[DFT-LDA] tungsten trisulfide (WS3) (#2): density of states within about 0.4 eV of the Fermi energy = 0.288 states/eV per atom
[r2SCAN meta-GGA] CaGeTe2O8 (R-3m): density of states within about 0.4 eV of the Fermi energy = 0.215 states/eV per atom
[DFT (PBEsol)] PdNi6 (#166): formation enthalpy = 0.06 eV per atom
[MN12-SX] Na6CrFeSi2C2O14 (#6), +2.25% [010]/[100] shear strain (remark: not the ground state): calculated bandgap = 4.22 eV
[HSE06 hybrid DFT] UCuAs2 (P4/nmm), +1% biaxial strain in the (001) plane: density of states within about 0.2 eV of the Fermi energy = 0.263 states/eV per atom, degree of spin polarisation around EF = 35.31 %
[r2SCAN meta-GGA] Mn5Sn6 (Immm) (remark: not the ground state; doubtful: it relaxed to a cell whose proportions differ from the given one's by over 8%): average volume per atom = 21.3 Å³/atom
[HSE06 hybrid DFT] In8P2As4BiSb (#121): calculated bandgap = 0.00 eV
[DFT (PBEsol)] CoNiAgCu (#25), +1% axial strain in the [001] direction: first-shell Cu bond distance (max.) = 2.596 Å, average transverse strain = -0.340 %
[r2SCAN+D3(BJ)] C8H7BrO2 (#2), at 6 GPa: min. optical phonon freq. at Γ (imag. as negative) = 70.51 1/cm
[PET-OMat-S (machine-learned potential)] AsAlNSb (P3m1): formation enthalpy = 0.41 eV per atom
[r2SCAN+D3(BJ)] W2VSnS8 (#44): average volume per atom = 19.0 Å³/atom
[mBEEF] Al4NP2Sb (#156): formation enthalpy = -0.48 eV per atom
[PBEsol+DMFT] Y2Pt3PdSn2 (#156): largest long-lived d-shell local moment in the paramagnetic state = 0.000 Bohr magnetons, largest instantaneous d-shell magnetic moment = 0.715 Bohr magnetons, quasi-particle mass in units of the bare band mass = 1.002
[MS-B86bl] cubic potassium cadmium fluoride, at the lattice parameters of RbCdF3: median optical transition energy = 12.76 eV
[DFT (PBEsol)] W3MoO12 (#25), at 12 GPa: average volume per atom = 13.1 Å³/atom
[EAM (force field)] CoNi2Pd2 (#139): min. optical phonon freq. at Γ (imag. as negative) = 94.82 1/cm
[HSE06 hybrid DFT] In3Al2Sb2As3 (Imm2), +2% biaxial strain in the (010) plane: calculated bandgap = 0.53 eV
[GLLB-SC] R-niobium(V) oxide (#12): hole effective mass mh* harmonically averaged over directions = 2.382 m0
[rVV10] FeNb2Se6 (C2/m): formation enthalpy = -0.58 eV per atom
[MACE-MPA-0 (machine-learned potential)] SnCd2S2Se (#107): bulk modulus K = 53 GPa
[SevenNet-0 (machine-learned potential)] KMgAsO4 (#82) (remark: without LO-TO splitting): highest optical phonon frequency at Γ = 832 1/cm
[r2SCAN+rVV10] ZrPt2S2Se4 (#8): conduction-band effective mass = 0.44 m0
[revTPSS] sulvanite-type copper tantalum sulfide (#215): conduction-band effective mass = 1.28 m0
[DFT (PBEsol)] Ca2RuCoSn4 (#38): min. optical phonon freq. at Γ (imag. as negative) = 71.61 1/cm